Computed values

amorphous InGaZnO4, O atom (bonded to 2 In and 1 Ga; 3.87 Å from the defect) at interstitial H (charge -1; as H on metal; nearest metals Ga at 1.6 Å, Ga at 2.6 Å, In at 2.7 Å, Zn at 2.9 Å and Ga at 3.0 Å)
functional: r2SCAN meta-GGA
remark: such values missed their lab check; a learned potential made the glass; usually not the lowest form at this charge
quadrupole coupling C_Q of ¹⁷O: 5.20 MHz
field-gradient asymmetry η: 0.11

gaseous Ag(allyl), name: (allyl)silver
functional: ωB97M-V//ωB97X-D3(BJ)
remark: not checked against measurements
vertical ionization energy: 7.42 eV
adiabatic ionization energy: 6.96 eV
vertical electron affinity: 0.61 eV
adiabatic electron affinity: 0.73 eV
anion vertical detachment energy: 0.75 eV

gaseous In(OiPr)2⁺, singlet, cation of: diisopropoxoindium
functional: ωB97X-D3(BJ)
remark: the ion is at best metastable
Hirshfeld charge on the In atom: 0.94 e
Hirshfeld charge on each isopropoxo ligand: 0.03 e

a-SiO2 slab with 4.1 surface OH per nm², HfI4 adsorbed on a full inhibitor layer of acetic acid (bound by AcOH + OH* → C2H3O2* + H2O; 3.4 per nm²), less one molecule per cell,, 1.45 nm² cell, gas at 10 Pa
functional: transition-state theory on rev-vdW-DF2//r2SCAN+rVV10
remark: not checked against measurements; one patch of a glass that a learned potential made; the slab has a lower form; with estimated vibrations
log10 of the equilibrium fractional coverage by the intact molecule, ignoring reactions (250 °C): -3.2

gas-phase reaction AlCl2(NSi2H6) → AlCl2 + NSi2H6, NSi2H6: disilylamido
functional: a collision-limit estimate on r2SCAN-D4//PBE0-D3(BJ)
remark: not checked against measurements
log10 of an upper bound on the high-pressure rate constant in s⁻¹ (200 °C): -28.4
log10 of an upper bound on the high-pressure rate constant in s⁻¹ (300 °C): -20.0
log10 of an upper bound on the high-pressure rate constant in s⁻¹ (400 °C): -14.2

SiF(ads) on RuSi(110) (CsCl structure type), mixed Ru–Si termination, 0.97 nm² cell
functional: rev-vdW-DF2
remark: lies above a mixture of thinner and denser layers in rev-vdW-DF2
work function (6.2 per nm²): 6.28 eV
mean Bader charge per adsorbate (6.2 per nm²): 0.21 e

erbium-doped HfO2, monoclinic P21/c polymorph, 6.25% cation-site substitution, 1.56% of O sites vacant as compensation, clamped to the polar phase's (001) plane at +2% biaxial strain, in its own lowest orientation, one quasi-random Hf30Er2O63 cell
functional: DFT-LDA
remark: not checked against measurements
shortest edge of the pseudocubic cell: 5.091 Å
middle edge of the pseudocubic cell: 5.099 Å
longest edge of the pseudocubic cell: 5.297 Å

polar orthorhombic (Pca21) ZrO2 with Sc on 18.8% of the cation sites and compensating vacancies on 4.69% of the O sites, stress-free, one quasi-random Zr26Sc6O61 cell, single domain, axis 1 the long one and 3 along the polarization as counted from fluorite
functional: DFT (PBEsol)
remark: not checked against measurements; a more distorted form of the stress-free polar phase is lower
elastic constant C44: 46 GPa
elastic constant C55: 57 GPa
elastic constant C66: 76 GPa